First-principles data

Calculations on a Nb_{C} center in 3C-SiC (charge state +3, Nb relaxed off-center, resembling an interstitial–vacancy pair) with PBEsol (partly with r2SCAN force constants) + T-matrix (remark: not checked against measurements; the defect's scattering is probably a little low; a charged defect's resonance can depend on the cell's size) yield a lowest resonant phonon-scattering frequency (sharp or broad, from the scattering phase shifts) of 4.4 THz.